Computed values

At the DFT-PBEsol level, tetragonal AlAgPtRu$_2$ (I4mm) (+1.5% uniaxial strain along [110]) shows a DOS near E$_F$ (about ±0.2 eV) of 1.114 states/eV per atom and a uniaxial stress (tension positive) of 2.689 GPa.

According to DFT-r2SCAN, HfTiN (Pmn21) (+1.6% uniaxial strain along [010], other dimensions held) has a DOS near E$_F$ (about ±0.2 eV) of 0.434 states/eV per atom, a ΔE vs. the undeformed cell of 3.133 meV atom⁻¹ and a uniaxial stress (tension positive) of 4.499 GPa.

According to WC, hexagonal lithium niobite (P6$_3$/mmc) (-0.5% biaxial strain in the (0001) plane) has a min. optical phonon freq. at Γ (imag. as negative) of 70.97 cm⁻¹.

According to PBE0@PBE, BaSrHfZrO6 (Pmmm) (+2.25% shear strain between [001] and [010]) (remark: doubtful: the cells may differ in a second way, such as a distortion that only some of them made, so their differences needn't come from the stated change) has a calculated minimum direct band gap of 6.181 eV.

At the DFT-PBE level, rhombohedral Ni$_4$GeSi$_3$ (R3) (-1% biaxial strain in the (0001) plane) shows a unit-cell edge length a of 6.369 Å, a cell length c of 8.102 Å, a D$_{calc}$ of 6.854 g/cm³, a nearest-neighbor distance averaged over all atoms of 2.376 Å, a minimum first-shell coordination distance d$_{min}$ of Ge of 2.475 Å and a longest center-to-vertex distance in the Ge coordination polyhedron of 2.481 Å.

At the DFT-PBEsol level, TaSi5C6 (P3m1) shows a DOS near E$_F$ (about ±0.4 eV) of 0.186 states/eV per atom.

At the DFT-PBE level, L12 Pd$_3$Mn (Pm$\bar{3}$m) shows a bulk modulus K of 152 GPa.

According to DFT-PBE, monoclinic ZrHfCo$_4$Si$_4$ (C2/m) (+5.4% shear strain between [001] and [010]) has a DOS near E$_F$ (about ±0.2 eV) of 0.561 states/eV per atom, a ΔE vs. the undeformed cell of 16.26 meV atom⁻¹ and a shear stress of 7.167 GPa.

According to GLLB-SC, orthorhombic thallium monochloride (Cmcm) (+1% biaxial strain in the (100) plane) (remark: doubtful) has a conduction-band effective mass of 0.34 m_0. Measurements on unstrained TlCl (phase not stated) find an electron mass of 0.551 m_e (polaron mass, at 5 K or lower, cyclotron resonance).

At the RPBE level, Sr3Hf2O7 (I4/mmm) (on the lattice of Sr3Ti2O7) shows a calculated minimum direct band gap of 4.088 eV.

At the DFT (LDA) level, monoclinic Cu$_3$Ni$_2$ (C2/m) (-4.5% biaxial strain in the (001) plane) shows a ΔE vs. the undeformed cell of 46.74 meV atom⁻¹ and a direction-averaged in-plane stress σ$_{ip}$ (positive for tension) of -16.43 GPa.

At the DFT-HSE06 level, tetragonal Hf$_2$ZrBa$_3$O$_9$ (P4/mmm) shows a calculated band gap of 4.9 eV.

According to DFT-PBE, trigonal Nb$_2$WC$_3$ (P$\bar{3}$m1) (-2% biaxial strain in the (0001) plane) has an out-of-plane strain normal to (0001) of 1.749 %.

At the r2SCAN+D3(BJ) level, trigonal Cu$_3$CsS$_2$ (P$\bar{3}$m1) (-4.5% uniaxial strain along [1-100], other dimensions held) (remark: doubtful) shows a conduction-band effective mass of 0.46 m_0.

At the DFT-PBEsol level, TiTaAl4 (Imma) (-1.5% uniaxial strain along [010]) shows a longest center-to-vertex distance in the Al coordination polyhedron of 2.938 Å and a mean lateral strain ε$_{lat}$ of 0.435 %.

According to WC, a sheet of tungsten(IV) telluride has a hole eff. mass (directional harmonic avg.) of 0.423 m_0.